First-principles data

PBEsol on HSE06 geometries run on wurtzite aluminum nitride [P63mc], Tc_Al defect, charge -1, spin 5/2, about C3v symmetry, nucleus: Al with 4 N at 1.89 Å, 5.05 Å from the atom with the most spin (remark: the isotropic part lacks core polarization) finished: isotropic ²⁷Al hyperfine coupling a = 4.14 MHz, axial ²⁷Al hyperfine coupling b (A∥ = a + 2b) = 0.37 MHz